{"formula": "CuP2MoSe6", "sg": "C2/m", "xc": "rev-vdW-DF2", "magnetic moment per atom [Bohr magnetons per atom]": 0.02}
{"formula": "ScSb2", "sg": "P4/nmm", "xc": "r2SCAN", "θ_D from the mean sound velocity [K]": 183.9}
{"formula": "V2WCr2", "sg": "R-3m", "xc": "MACE-MPA-0 (machine-learned potential)", "volume [Å³ per atom]": 13.3}
{"formula": "ilmenite-type ZnTiO3", "sg": "R-3", "case": "+3% biaxial strain in the (0001) plane", "xc": "HSE06", "relative change in the (0001) interplanar spacing [%]": -2.224}